Simulation summary

formula	functional	remark	Em of the substitutional Co–Ir vacancy pair along [1-10] [eV]	Em of the substitutional Co–Ir vacancy pair along [33-2] [eV]
Co transport along the Σ11 (113)/[1-10] symmetric tilt grain boundary in face-centred cubic Ir	DFT (PBEsol)	the same calculation in r2SCAN missed its lab check	1.41	2.46